With DFT (PBE), we obtain for Ba3SnTi2O9 (P4/mmm) (at 4 GPa) (remark: doubtful) a mh* (harmonic average over directions) of 1.667 m₀.
Calculations on hexagonal indium monotelluride (P6_3/mmc) with PBE+D3(BJ) (remark: doubtful) yield a Fermi velocity averaged over the Fermi surface of 7.437 10⁵ m/s and an energy difference ΔE vs. the rock salt (B1) structure of 20.60 meV/atom.
With PBE+U, we obtain for trigonal Li2FeO2F (P-3m1) a total magnetic moment per atom of 0.8 Bohr magnetons per atom.
With PBE+D3(BJ), we obtain for monoclinic HfPtS4 (P2/m) a ΔEf of -1.0 eV per atom.